gaseous SeCl(NHtBu), name: (tert-butylamido)chloroselenium by ωB97M-V//ωB97X-D3(BJ) → Se 4p character of the excess-electron orbital in the fragmented anion 45 %, N 2p character of the excess-electron orbital in the fragmented anion 36 %, Cl 3p character of the excess-electron orbital in the fragmented anion 12 %, C 2p character of the excess-electron orbital in the fragmented anion 4 %, r.m.s. radius of the captured electron's orbital in the anion after dissociation 2.1 Å